DFT results

hydroxylated (001) face of monoclinic-phase HfO2 bearing 7.6 bridging OH groups per square nanometer, surface Hf atom (bonded to 6 O, and to Cl of the adsorbate; 1.1 Å below the adsorbate-free surface's top heavy atom; one of 2 alike) beside reacted AlCl3 (split into AlCl2 (on Hf and O) and Cl (on Hf)), surface concentration Γ = 0.95 nm⁻² by PBEsol ΔSCF on r2SCAN+rVV10 geometries (remark: its lab check passed, but had no case like this; its calibration, in a metal, may not carry over; other products may be lower; less sure for a transition metal in a compound) -> Hf 4f7/2 binding energy (referenced to the vacuum level of the adsorbate-free surface, calibrated to one measured line) 20.97 eV